Computed values

We ran DFT-HSE06 on Fe substituting for Si in Si0.3636N0.1818O0.4545 glass (remark: this method missed its lab check in oxides; a learned potential made the glass; HSE06 spreads holes too much in silica; often inside a band) and found that its standard deviation over sites of the vertical level above valence band (charge -1 to -2) is 0.97 eV. When Rh substituting for Si in Si0.3333O0.6667 glass is calculated with DFT-HSE06 (remark: this method missed its lab check; a learned potential made the glass; HSE06 spreads holes too much in silica), the standard deviation over sites of the vertical level above valence band (charge +1 to 0) is 0.47 eV, the standard deviation over sites of the vertical level above valence band (charge 0 to +1) is 0.24 eV, the standard deviation over sites of the vertical level above valence band (charge 0 to -1) is 0.34 eV, the standard deviation over sites of the vertical level above valence band (charge -1 to 0) is 0.17 eV, the standard deviation over sites of the vertical level above valence band (charge -1 to -2) is 0.23 eV and the standard deviation over sites of the vertical level above valence band (charge -2 to -1) is 0.41 eV. When a Co interstitial in Al0.25Hf0.125O0.625 glass is calculated with DFT-HSE06 (remark: this method missed its lab check; a learned potential made the glass; only 2 of 6 sites gave a value), the standard deviation over sites of the vertical level above valence band (charge +1 to 0) is 0.09 eV. When Mo substituting for Al in Al0.5N0.5 glass is calculated with DFT-HSE06 (remark: this method missed its lab check in oxides; a learned potential made the glass; often inside a band), the standard deviation over sites of the vertical level above valence band (charge +2 to +3) is 0.16 eV and the standard deviation over sites of the vertical level above valence band (charge 0 to -1) is 0.45 eV. When a H interstitial in Hf0.1667Si0.1667O0.6667 glass is calculated with DFT-HSE06 (remark: this method missed its lab check; a learned potential made the glass; only 5 of 12 sites gave a value), the standard deviation over sites of the vertical level above valence band (charge 0 to +1) is 0.81 eV. We ran DFT-HSE06 on Cl substituting for O in Hf0.3333O0.6667 glass (remark: this method missed its lab check; a learned potential made the glass; only 3 of 6 sites gave a value) and found that its standard deviation over sites of the vertical level above valence band (charge 0 to +1) is 0.42 eV and its standard deviation over sites of the vertical level above valence band (charge -1 to 0) is 0.40 eV. We ran DFT-HSE06 on H substituting for O in Zr0.1667Si0.1667O0.6667 glass (remark: this method missed its lab check; a learned potential made the glass; only 3 of 6 sites gave a value) and found that its standard deviation over sites of the vertical level above valence band (charge 0 to +1) is 0.82 eV and its standard deviation over sites of the vertical level above valence band (charge -1 to 0) is 0.45 eV. We ran DFT-HSE06 on S substituting for O in Si0.4N0.4O0.2 glass (remark: this method missed its lab check in oxides; a learned potential made the glass; only 3 of 6 sites gave a value) and found that its standard deviation over sites of the vertical level above valence band (charge +2 to +1) is 0.61 eV and its standard deviation over sites of the vertical level above valence band (charge +1 to 0) is 0.29 eV. When an O self-interstitial in In0.1429Ga0.1429Zn0.1429O0.5714 glass is calculated with DFT-HSE06 (remark: this method missed its lab check; a learned potential made the glass; only 3 of 6 sites gave a value), the standard deviation over sites of the vertical level above valence band (charge -2 to -1) is 0.14 eV. We ran DFT-HSE06 on Yb on La's site in amorphous La2O3 (remark: this method missed its lab check; a learned potential made the glass) and found that its standard deviation over sites of the vertical level above valence band (charge +1 to 0) is 0.46 eV and its standard deviation over sites of the vertical level above valence band (charge -1 to 0) is 0.32 eV. When Yb substituting for Ta in Ta0.2857O0.7143 glass is calculated with DFT-HSE06 (remark: this method missed its lab check; a learned potential made the glass), the standard deviation over sites of the vertical level above valence band (charge -1 to -2) is 0.21 eV and the standard deviation over sites of the vertical level above valence band (charge -3 to -2) is 0.30 eV. We ran DFT-HSE06 on electrons trapped by the film itself in Al0.25Si0.125O0.625 glass (remark: this method missed its lab check; a learned potential made the glass; HSE06 spreads holes too much in silica) and found that its standard deviation over sites of the vertical level above valence band (charge -1 to 0) is 0.38 eV and its standard deviation over sites of the vertical level above valence band (charge -2 to -1) is 0.80 eV.